GeSi3 (space group I-42d), +3% uniaxial strain along [100]; DFT-LDA; average volume per atom: 20.6 A^3/atom
orthorhombic NbNiCu₂ (space group Pmmn); DFT (PBEsol); average volume per atom: 12.6 A^3/atom